First-principles data

Compound, Space group, System, Method, Remark, Result, expt.
lutetium pyrosilicate (Lu₂Si₂O₇), P2₁/c, "(0 1 0)-oriented surface, 5.3 Å film", r²SCAN, -, conduction band minimum below the vacuum level 2.60 eV, -
V₂IrC (11-20) surface, P6₃/mmc, 7.1 Å film, r²SCAN, -, average nearest-neighbor distance 2.107 Å; slab thickness between the outermost nuclei 5.925 Å; minimum interatomic distance 1.962 Å, -
Hf3SnN2, P63/mmc, "neutral Hf vacancy (3-fold site), 36-atom cell", GGA-PBEsol, -, electronic density of states near the Fermi level (within about 0.4 eV) 0.358 states/eV per atom, -
ordered GaTe₀.₂₅Se₀.₂₅S₀.₅, -, "neutral Ga vacancy (next to 1 Ga, 2 S and 1 Te) in a sheet, 32-atom cell, from the pure elements", GGA-PBEsol, -, E_f 2.04 eV, -
indium(III) telluride (In₂Te₃), P1, -, OFR2, doubtful: it includes the strain energy of another functional's geometry, formation energy -0.31 eV atom⁻¹, "In2Te3 (F-43m): formation enthalpy -47.4 kcal/mol (298 K, combustion calorimetry)"
LaRu₂In₂B, P4/mmm, -, r²SCAN, -, cell parameter a 4.306 Å; unit cell dimension c 6.059 Å, -
GaAl2N2P, P3m1, "(11-20) surface, 10.0 Å film", GGA-PBEsol, -, conduction band minimum below the vacuum level 4.31 eV, -
Cs₂OsO₂F₄ (0 1 0) surface, C2/m, 6.3 Å film, HSEsol+SOC, -, E_vac − E_VBM 5.98 eV, -
Mg3Ni4P4, C2/m, "Co substituting for Ni, 1 in 12", r2SCAN+rVV10, -, electronic density of states near the Fermi level (within about 0.4 eV) 0.403 states/eV per atom, -
cubic titanium trialuminide, -, "Fe-on-Al substitution, 1 in 24", GGA-PBEsol, -, electronic density of states near the Fermi level (within about 0.4 eV) 0.507 states/eV per atom; spin polarization P close to the Fermi level -7.20 %; maximum local spin moment 1.182 μ_B, -
ordered W₀.₅Mo₀.₅S₀.₂₅Te₁.₇₅, P3m1, "Sn-on-W substitution (next to 6 Te), 1 in 6", HISS, doubtful, total spin moment ms of the cell 0.222 μ_B; maximum local spin moment 0.418 μ_B, -
hexagonal molybdenum disilicide, -, -, GGA-PBEsol, doubtful: two programs disagree under PBEsol, k (589 nm) 2.600, -
Ga4Al2P3Sb3, Cm, "Si substituting for Al (next to 4 Sb), 16.7% Si", HSE, -, computed maximum bandgap in the neighbourhood of the Fermi energy 1.117 eV; computed highest occupied to lowest unoccupied eigenvalue gap 0.000 eV, -
ThCd2, P6/mmm, "(10-11) surface, 8.0 Å film", HSE, -, work function φ 3.55 eV, -
ordered Sn₀.₂₅Si₀.₇₅, Pmmn, -, HSE, -, computed Eg (direct) 0.940 eV, -
WCr₂, Fd-3m, -, optPBE-vdW, -, electronic density of states near the Fermi level (within about 0.4 eV) 1.334 states/eV per atom, -
BeZn4S5, R3m, "(11-20) surface, 7.4 Å film", HSE, -, average nearest-neighbor distance 2.216 Å; slab thickness between the outermost nuclei 6.075 Å; minimum interatomic distance 2.017 Å, -
CuHg2BSe4, I-4, "Cd substituting for Cu, 1 in 5", GGA-PBEsol, -, substitution energy E_sub 0.01 eV, -
ordered InTe₀.₅S₀.₅ (1 1 0) surface, Pmn2₁, 6.3 Å film, GGA-PBEsol, -, γ_surf 0.12 J m-2, -
iron monoaluminide (FeAl), Imma, "(1 1 0)-oriented surface, 9.6 Å film", PBEsol+DMFT, -, largest long-lived d-shell local moment in the paramagnetic state 2.242 μ_B; max. instantaneous d moment 2.536 μ_B, -
BaOsRhP2, I-4m2, -, r2SCAN+SOC, -, atomic volume 20.1 Å³ per atom, -
Ag2Cu, Fmmm, "(110) surface, 7.6 Å film", r²SCAN, -, electronic density of states near the Fermi level (within about 0.2 eV) 0.283 states/eV per atom, -
Fe₂CoNi₃ (0 1 0) surface, Cmmm, 15.7 Å film, WC, -, computed band-gap energy 0.00 eV, -
CaTlI₃, P2₁/m, "two-dimensional crystal, 2 layers", vdW-DF-cx, -, hole eff. mass (directional harmonic avg.) 1.253 m₀, -